Computed values

[LAK ΔSCF on r2SCAN geometries] amorphous mixed oxide of indium, gallium and zinc in the atomic proportions 2:2:1, Ga atom (neighbours O at 1.86, 1.88, 1.89, 2.02 and 2.08 Å; nearest metal Ga at 3.03 Å; 2.83 Å from the defect) at interstitial H (charge +1; as a hydroxyl; nearest metals Ga at 2.5 Å, In at 2.7 Å, Ga at 2.8 Å, Zn at 2.8 Å and In at 2.9 Å) (remark: not checked against measurements; a learned potential made the glass; without the cell's charged background, about 0.2 eV higher per unit of positive charge): core-level Ga 2p binding-energy shift (relative to its element's mean in the defect-free film) = 0.72 eV
[rev-vdW-DF2] transfer of one O atom from adsorbed cyclo[CH(O)CHCHCHCHCH] to the Ir(211) surface to leave adsorbed C6H6 (remark: not checked against measurements): reaction energy (each species adsorbed separately) = -1.12 eV